L21 TiMn2Al, In at the Al position (In_Al), 1 in 8
functional: PBEsol
remark: doubtful
density of states within about 0.4 eV of the Fermi energy: 0.730 states/eV per atom
spin polarization around the Fermi energy: -74.52 %
total magnetic moment per cell: 23.64 μ_B
largest local magnetic moment (spin contribution): 1.802 μ_B

TiRhAl5 (P4/mmm)
functional: HSE06
density of states within about 0.4 eV of the Fermi energy: 0.284 states/eV per atom

rhombohedral Sc5Hf3N8 (R-3m), Cl at the N position (Cl_N) (next to 2 Hf and 4 Sc), 1 in 16
functional: PBEsol
density of states within about 0.4 eV of the Fermi energy: 0.236 states/eV per atom

monoclinic Cu2GeTe3 (Cc), Ga at the Ge position (Ga_Ge), 1 in 6
functional: PBEsol
density of states within about 0.4 eV of the Fermi energy: 0.257 states/eV per atom

rhombohedral Ag3SnSe3 (R-3)
functional: r²SCAN+rVV10
density of states within about 0.4 eV of the Fermi energy: 0.290 states/eV per atom

ε-FeSi-type NiSi, Sn at the Ni position (Sn_Ni), 1 in 16
functional: rVV10
density of states within about 0.4 eV of the Fermi energy: 0.367 states/eV per atom

tetragonal YRuIrB2 (I-4m2)
functional: LDA
density of states within about 0.4 eV of the Fermi energy: 0.308 states/eV per atom

trigonal Ti3S4Se2 (P3m1)
functional: optB88-vdW
density of states within about 0.4 eV of the Fermi energy: 0.273 states/eV per atom

Zr2Cr3Si (P63/mmc), neutral Si vacancy, 36-atom cell
functional: r²SCAN+SOC
density of states within about 0.4 eV of the Fermi energy: 0.962 states/eV per atom

trigonal Sr6RhPt (P-31c), neutral Pt vacancy (V_Pt), 32-atom cell
functional: HSE06
density of states within about 0.4 eV of the Fermi energy: 0.548 states/eV per atom

SmBi2O4Cl (P4/mmm)
functional: HSE06
density of states within about 0.4 eV of the Fermi energy: 0.269 states/eV per atom
spin polarization around the Fermi energy: 100 %
largest local magnetic moment (spin contribution): 4.978 μ_B

trigonal Ag2Cu (P-3m1), neutral Ag antisite on the Cu site (Ag_Cu) (12-fold site), 36-atom cell
functional: r²SCAN+SOC
density of states within about 0.4 eV of the Fermi energy: 0.268 states/eV per atom

trigonal Nb6SnS8 (P-3), O at the S position (O_S) (6-fold site), 1 in 16
functional: LDA
density of states within about 0.4 eV of the Fermi energy: 0.388 states/eV per atom

monoclinic Sn3Ge2 (Cm), Si at the Ge position (Si_Ge) (next to 4 Ge and 4 Sn), 25% Si
functional: r²SCAN
density of states within about 0.4 eV of the Fermi energy: 0.410 states/eV per atom

tetragonal Pd2AuCu3 (P4/mmm), Pt at the Pd position (Pt_Pd), 1 in 8
functional: HSE06
density of states within about 0.4 eV of the Fermi energy: 0.183 states/eV per atom

orthorhombic BaInP (Pnma)
functional: GAM
density of states within about 0.4 eV of the Fermi energy: 0.183 states/eV per atom

MoSi2-type Ti2Pd (I4/mmm), Nb substituting for Ti, 1 in 18
functional: HSE12s
density of states within about 0.4 eV of the Fermi energy: 0.541 states/eV per atom

monoclinic PtIn5 (P21/m)
functional: r²SCAN+SOC
density of states within about 0.4 eV of the Fermi energy: 0.379 states/eV per atom

tetragonal HfTa5C6 (P4/mmm), neutral Ta vacancy (V_Ta) (site 1 of 3), 48-atom cell
functional: PBEsol
density of states within about 0.4 eV of the Fermi energy: 0.280 states/eV per atom

cubic ZrNbMn2 (Fm-3m), W at the Nb position (W_Nb), 1 in 8
functional: PBEsol
density of states within about 0.4 eV of the Fermi energy: 0.815 states/eV per atom
spin polarization around the Fermi energy: -13.64 %
largest local magnetic moment (spin contribution): 0.238 μ_B

6R-TaS2 (R3m), Au substituting for Ta (site 1 of 2), 1 in 8
functional: r²SCAN
density of states within about 0.4 eV of the Fermi energy: 0.488 states/eV per atom

orthorhombic AgTaSe3 (Cmcm)
functional: PBEsol
density of states within about 0.4 eV of the Fermi energy: 0.141 states/eV per atom

monoclinic Zr2Nb3TaGe4 (Pm)
functional: MS-PBEl
density of states within about 0.4 eV of the Fermi energy: 0.377 states/eV per atom

La5Ga4Al (P4/mmm)
functional: r²SCAN
density of states within about 0.4 eV of the Fermi energy: 0.549 states/eV per atom

tetragonal TaTi5Fe2 (P-4m2)
functional: r²SCAN
density of states within about 0.4 eV of the Fermi energy: 1.332 states/eV per atom

cubic MgNi2Al (Fm-3m), neutral Ni antisite on the Al site (Ni_Al), 32-atom cell
functional: PBEsol
density of states within about 0.4 eV of the Fermi energy: 0.603 states/eV per atom

triclinic HfTa2Nb5N8 (P1), neutral Nb antisite on the Ta site (Nb_Ta) (site 1 of 2), 32-atom cell
functional: HSE06
density of states within about 0.4 eV of the Fermi energy: 0.209 states/eV per atom

monoclinic Ta9VMo6 (Cm), far pair
functional: optB88-vdW
density of states within about 0.4 eV of the Fermi energy: 0.906 states/eV per atom

monoclinic Ca4Mg2CoRh3 (C2)
functional: r²SCAN
density of states within about 0.4 eV of the Fermi energy: 0.555 states/eV per atom
spin polarization around the Fermi energy: -7.89 %
largest local magnetic moment (spin contribution): 1.752 μ_B
mixing enthalpy with respect to Immm Ca2MgRh2 and Immm Ca2MgCo2: -8.723 meV atom⁻¹

Cr3Si-type Ti3Pt, Pb at the Ti position (Pb_Ti), 1 in 24
functional: OFR2
density of states within about 0.4 eV of the Fermi energy: 1.148 states/eV per atom

monoclinic Ni6Sn7Bi (Pm)
functional: r²SCAN+SOC
density of states within about 0.4 eV of the Fermi energy: 0.419 states/eV per atom

alpha′-Ag3In (Pm-3m)
functional: PBEsol+D3(BJ)
remark: doubtful
density of states within about 0.4 eV of the Fermi energy: 0.326 states/eV per atom